Computed values

| Formula | Space group | Case | Method | Result |
|---|---|---|---|---|
| cubic Zn4P6N12Te | I-43m, cubic | conduction-band electrons | r²SCAN + SOC | Seebeck coefficient at 900 K (doping 1e+18 per cm³) -729 μV/K; Seebeck coefficient at 900 K (doping 1e+19 per cm³) -531 μV/K; Seebeck coefficient at 900 K (doping 1e+20 per cm³) -335 μV/K; Seebeck coefficient at 900 K (doping 1e+21 per cm³) -155 μV/K |
| triclinic BaCoP2O7 | P-1, triclinic | - | r²SCAN+U and HSE06 | electronic permittivity 2.82; ionic permittivity 5.60; refractive index 1.68; birefringence 0.046; reflectance below the gap 0.064; electronic polarisability 13.0 Å³ per formula unit |
| monoclinic Na5AuO4 | C2/m, monoclinic | for T = 600 K | r2SCAN | frequency below which heat is carried (50%) 60 cm-1; frequency below which heat is carried (90%) 200 cm-1 |
| monoclinic SrAg2GeSe2S2 | C2, monoclinic | - | r2SCAN | largest longitudinal e 0.37 C/m²; largest longitudinal d 13.2 pC/N; largest shear d 22.1 pC/N; size of hydrostatic d 1.0 pC/N; largest longitudinal g 83.2 mV m/N; largest thickness coupling k2 1.4 % |